Crystal, System, Method, Remark, "Infrared intensity (per cell, field normal to the surface) [km/mol]"
amorphous InGaZnO4 with 6.9 OH per nm², "band of the O-H stretch of weakly hydrogen-bonded OH bonded to two Zn (the lower in wavenumber of 2 such; one mode per cell) at the reacting site before the step O-MoO2Cl* + H2O → O-MoO2(OH)* + HCl (earlier: MoO2Cl2 binds at O-H and loses Cl as HCl), 1.2 nm² cell", PBEsol, "not checked against measurements; one small patch, and a learned potential made the glass", 6.8
clean Si(001)-2×1, "band of the symmetric Si-Cl stretch of Cl bonded to Si (mixed with the motion of the slab's own bonds; Si-Si stretch of Si bonded to three Cl and Si; the lower in wavenumber of 2 such; one mode per cell) at the reacting site after the step SiHCl3(g) → SiCl3* + H* (at the two atoms of one dimer (bare Si and bare Si)), 2.4 nm² cell", rev-vdW-DF2, "not checked against measurements; the product may have lower forms; less sure, as it couples to atoms that were held", 4.5